DFT results

| Crystal | Case | Theory | Remark | Result |
|---|---|---|---|---|
| Si substituting for Ti at the coincidence interface of C54 TiSi2(001) with two sheets of graphene | one antisite atom per 0.59 nm², matched at 1:4 surface cells, rotated by 0.1°, graphene strained by -2.8% and -3.4%, with a the shortest axis and c the longest | rev-vdW-DF2 | the same calculation in r2SCAN missed its lab check; an idealized interface, with no sites tried inside the graphene | Rice–Wang ΔW_sep per antisite atom, antisite on the TiSi2 fracture surface (negative = embrittling) -0.59 eV |
| Si substituting for Ti at the coincidence interface of C54 TiSi2(001) with bcc Ta(110) | one antisite atom per 1.18 nm², matched at 6:15 surface cells, rotated by 10.7°, Ta strained by 1.6% and 0.2%, with a the shortest axis and c the longest | DFT-PBEsol | the same calculation in r2SCAN missed its lab check; an idealized interface, with no sites tried inside the Ta; the conductor would break within itself first | Rice–Wang ΔW_sep per antisite atom, antisite on the TiSi2 fracture surface (negative = embrittling) -0.11 eV |
| Al_Ni substitutional defect at the NiAl(110)/Ru(0001) coincidence-lattice interface | one antisite defect in every 0.93 nm², 8:15 surface cells coincident, 30° twist, Ru lattice strained by -0.2% and -2.2% | RPBE | the same calculation in r2SCAN missed its lab check; an idealized interface, with no sites tried inside the Ru; the conductor would break within itself first | Rice-Wang change in the work of separation per antisite atom, antisite on the Ru fracture surface (negative if embrittling) 0.54 eV |
| Ru substituting for Al at the RuAl(110)/Si-terminated 3C-SiC(111) coincidence interface | 1.64 nm² per antisite atom, 13:20 surface unit cells, rotation angle 16.1°, misfit strains of 0.8% and -1.3% taken up by SiC | DFT-PBEsol | the same calculation in r2SCAN missed its lab check; an idealized interface, with no sites tried inside the SiC | Rice–Wang ΔW_sep per antisite atom, antisite on the RuAl fracture surface (negative = embrittling) 0.75 eV |
| substitutional Si on the Ni sublattice at the Σ5 (310)/[001] STGB in fluorite NiSi2 | interface area per antisite atom A = 0.92 nm² | RPBE | not checked against measurements; the fracture surfaces are metastable; the cut leaves faces that lie above the crystal's plain ones | Rice-Wang Δ(2γ_int) per antisite atom, negative if embrittling, for the as-cleaved site of the antisite atom -0.57 eV |
| Mo substituting for Si at the coincidence interface of tetragonal MoSi2(110) with Ta-terminated WC-type TaN(0001) | 0.71 nm² per antisite atom, 4:9 surface unit cells, rotation angle 0.1°, misfit strains of 2.8% and 2.5% taken up by TaN | DFT-PBEsol | the same calculation in r2SCAN missed its lab check; an idealized interface, with no sites tried inside the TaN; the conductor would break within itself first | Rice–Wang ΔW_sep per antisite atom, antisite on the TaN fracture surface (negative = embrittling) 1.80 eV |
| aluminum substituted for scandium at the coincidence interface of Al3Sc(111) and oxygen-terminated alpha-quartz SiO2(0001) | 0.87 nm² per antisite atom, 3:4 surface unit cells, rotation angle 30°, misfit strains of 1.7% and 1.7% taken up by SiO2 | DFT (r2SCAN) | this method missed its lab check; an idealized interface, with no sites tried inside the SiO2; the partner has distorted; a lower structure may exist; the conductor would break within itself first; the fracture surfaces are metastable; the bare oxygen-rich face may have a lower form | Rice–Wang ΔW_sep per antisite atom, antisite on the Al3Sc fracture surface (negative = embrittling) -0.54 eV; areal change in work of separation, antisite atom on the Al3Sc fracture surface -0.10 J m-2 |
| Sc on the Al site at the coincidence interface between Al3Sc(111) and Ta-terminated TaN(0001) in the WC structure | 0.87 nm² per antisite atom, 1:4 surface unit cells, rotation angle 0°, misfit strains of -1.6% and -1.6% taken up by TaN | RPBE | the same calculation in r2SCAN missed its lab check; an idealized interface, with no sites tried inside the TaN; the conductor would break within itself first | Rice–Wang ΔW_sep per antisite atom, antisite on the Al3Sc fracture surface (negative = embrittling) -0.59 eV |
| Si substituting for Co at the coincidence interface of B20 CoSi(001) with Ta-terminated WC-type TaN(0001) | 1.54 nm² per antisite atom, 8:21 surface unit cells, rotation angle 0°, misfit strains of -0.5% and -1.5% taken up by TaN | DFT-PBEsol | the same calculation in r2SCAN missed its lab check; an idealized interface, with no sites tried inside the TaN; the interface was relaxed in a higher electronic state; the conductor would break within itself first | Rice–Wang ΔW_sep per antisite atom, antisite on the TaN fracture surface (negative = embrittling) -0.62 eV |
| Si substituting for Co at the coincidence interface of B20 CoSi(001) with bcc Ta(110) | one antisite defect in every 1.15 nm², 6:15 surface cells coincident, 1° twist, Ta lattice strained by 2.7% and -3.2% | DFT (r2SCAN) | this method missed its lab check; an idealized interface, with no sites tried inside the Ta; the host has moments that may be an artifact; the interface was relaxed in a higher electronic state; the conductor would break within itself first | Rice-Wang change in the work of separation per antisite atom, antisite on the Ta fracture surface (negative if embrittling) -0.24 eV; change in the work of separation per area (antisite atom on the Ta fracture surface) -0.03 J/m² |
| Sc_Al at the Σ5 (310)[001] STGB in L1₂ Al3Sc | interface area per antisite atom A = 1.06 nm² | RPBE | not checked against measurements | ΔW_sep per antisite atom (Rice-Wang, negative for embrittlement), antisite atom in its lowest-energy site on either fracture surface 0.25 eV |
| Cu-for-Al substitution at the (211) twin boundary in θ-CuAl2 | interface area per antisite atom A = 0.74 nm² | RPBE | not checked against measurements | ΔW_sep per antisite atom (Rice-Wang, negative for embrittlement), antisite atom in its lowest-energy site on either fracture surface -0.09 eV |